According to GGA-PBEsol, Hf3WC4 in C2/m (remark: without LO-TO splitting) has a highest optical phonon frequency at Γ of 704 cm⁻¹.
According to GGA-PBEsol, Fe6 Pd1 Pt1 in P4/mmm has a volume of 12.4 Å^3/atom.
At the MS-B86bl level, Al1 Si1 Ta1 in P3212 shows a near-Fermi-level density of states (DOS, window half-width ≈ 0.2 eV) of 0.424 states/eV per atom.
According to HSE, the Al3 Mo1 Ti2(100) surface in Cmmm (8.1 Å film) has a near-Fermi-level density of states (DOS, window half-width ≈ 0.2 eV) of 0.353 states/eV per atom.
According to r2SCAN+SOC, SrCa3Pt2Pd in R3m has a volume of 24.9 Å^3/atom.
At the GGA-PBEsol level, the Au2 Ca5(001) surface in C2/c (7.6 Å film) shows a near-Fermi-level density of states (DOS, window half-width ≈ 0.2 eV) of 0.750 states/eV per atom.
According to HSE, a (010) thin film of Ag1 Pd5 (about 12 Å thick) has an electron work function of 5.06 eV.
At the N12 level, Pb_{Bi} (site 2 of 2) in Bi4 Ge1 Se7 in P-3m1 (1 in 12) shows a calculated largest Eg near the Fermi energy of 0.277 eV and a calculated E_LUMO − E_HOMO of 0.000 eV.
According to r²SCAN, Mg4Cd5HgTe10 in C222 has a harmonic mean of the directional hole effective masses of 0.312 m₀ and a mixing energy relative to Mg2Cd3Te5 and Mg2Hg3Te5 in the I-4m2 structure of 0.966 meV per atom.
According to r²SCAN, the Mn1 Ti2 Zr1(110) surface in P4/mmm (8.5 Å film) has an electron work function of 4.10 eV.
At the r²SCAN level, a free-standing 2D crystal of C1 Cl2 Lu2 in R-3m (2 layers) shows an E_vac − E_CBM of 4.60 eV.
According to r2SCAN+rVV10, Re1 S1 Se7 W3 in Pm has an E_form of -0.53 eV per atom.
According to GGA-PBEsol, the H4 Mg1 Sr1(010) surface in Cmc21 (13.3 Å film) has a calculated lowest direct bandgap of 2.871 eV.
At the GGA-PBEsol level, a neutral H interstitial in NiCu6Zn in P4/mmm (32-atom cell, from the pure elements) shows a formation energy of 0.15 eV.
At the r²SCAN level, the Nb5 W3(110) surface in P4/mmm (9.1 Å film) shows an avg. NN distance rNN of 2.708 Å, a vertical distance between the film's topmost and bottommost nuclei of 6.805 Å and a min. internuclear distance of 2.688 Å.
According to r2SCAN+rVV10, the Hf5 Ni1 Ru4(101) surface in P4/mmm (12.5 Å film) has an electron work function of 3.81 eV.